Within r2SCAN ΔSCF on r2SCAN+rVV10 geometries, an N atom (bonded to 2 C and Ta) of intact adsorbed Ta(NtBu)(NEt2)3 on bare α-Al2O3(0001) (coverage 0.73 per nm²) (remark: not checked against measurements; partly dissociated, with a bond stretched by over 18%) is found to have a ΔBE(N 1s) relative to N coordinated to 2 C and one Ta in gaseous Ta(NtBu)(NEt2)3 of 0.39 eV, an initial-state part of the N 1s shift (relative to N bonded to 2 C and Ta in gaseous Ta(NtBu)(NEt2)3) of 1.25 eV and a final-state (screening) part of the N 1s shift (relative to N bonded to 2 C and Ta in gaseous Ta(NtBu)(NEt2)3) of -0.86 eV.
An N atom (bonded to 2 C and Ge; N-C 1.44 to 1.45 Å, N-Ge 1.82 Å; one of 2 alike) of intact adsorbed Ge(NMe2)4 on bare (111)-oriented copper surface (adsorbate coverage of 1.14 per nm²) was studied in PBEsol ΔSCF on r2SCAN+rVV10 geometries (remark: not checked against measurements; the hole is probably overscreened in this small cell), where its core-level N 1s binding-energy shift (relative to N bonded to 2 C and Ge in gaseous Ge(NMe2)4, after adding the adsorbate-free surface's work function) equals 0.57 eV.
An N atom (bonded to 1 Ta at 1.97 Å and 2 Hf at 2.02 to 2.08 Å; 0.2 Å from the defect's centre; 1.9 Å into the monoclinic HfO2(001) from the electrode's outer plane) at an O vacancy (2.0 Å into the monoclinic HfO2(001) from the electrode's outer plane) in a stack of monoclinic HfO₂(001) slab confined between the (001) faces of two TaN electrodes was studied in PBEsol ΔSCF on r2SCAN geometries (remark: atoms' shifts narrowly missed their lab check; one small model of the interface; the stack has a lower, rebuilt form; atoms move off their sites), where its N 1s core-level shift relative to the same atom in the defect-free structure equals -0.57 eV, its initial-state component of the N 1s CLS vs. the same atom in the defect-free cell equals -0.82 eV and its screening part of the defect-induced N 1s core-level shift (same atom, with vs. without the defect) equals 0.25 eV.
Within PBEsol ΔSCF on r2SCAN+rVV10 geometries, an N atom (bonded to 2 C and Sn, and to Hf of the surface; one of 2 alike) of intact adsorbed Sn(NMe2)4 on clean monoclinic HfO₂(1̄11) surface (adsorbate coverage of 0.76 per nm²) (remark: not checked against measurements) is found to have a N 1s binding energy shift with respect to N bound to 2 C and one Sn in gas-phase TDMASn of -0.21 eV.